DFT results

Q: What does DD-r²SCAN give for As on Hf's site in monoclinic HfO2 in P21/c (net spin 0 μB at charge -3 and 1 μB at charge -4) (remark: one charge is never the lowest (negative U); the same atoms are lower as another defect; a lower electronic state was found; it has rearranged away from the named sites; from an extrapolated curve; such values missed their lab check)?
A: The reorganisation energy λ for q = -4, starting at the q = -3 equilibrium geometry is 3.76 eV.

Q: What does hybrid DFT (HSE06) give for an As_N center in beta-silicon nitride in P6_3/m (N site with 3 Si ligands, mean bond length 1.74 Å, net spin moment 0 μB when the charge is -2 and 1 μB when it is -3) (remark: it has rearranged away from the named sites; one charge is never the lowest (negative U); such values missed their lab check)?
A: The reorganisation energy λ for q = -2, starting at the q = -3 equilibrium geometry is 1.08 eV, the HR factor, q = -2, starting at the q = -3 geometry is 43, the ħω_eff, charge state q = -2, along the -2/-3 configuration coordinate is 21 meV, the reorganisation energy λ for q = -3, starting at the q = -2 equilibrium geometry is 1.16 eV, the HR factor, q = -3, starting at the q = -2 geometry is 42 and the ħω_eff, charge state q = -3, along the -2/-3 configuration coordinate is 24 meV.